When Ag1 Co1 Ru6 (Pm-3, No. 200) is calculated with GAM (remark: doubtful), the magnetic moment is 0.64 μB per atom.
When Co4 Cr1 Ga3 (P4/mmm, No. 123) is calculated with HISS, the calculated bandgap energy is 0.00 eV.
We ran HSE06 on Ir1 Ta2 W2 (I4/mmm, No. 139) and found that its calculated bandgap energy is 0.00 eV.
When Cd4 Ge3 La4 Si1 (C2, No. 5) is calculated with HSE06, the density of states N(E) averaged over approximately E<sub>F</sub> ± 0.4 eV is 0.404 states/eV per atom.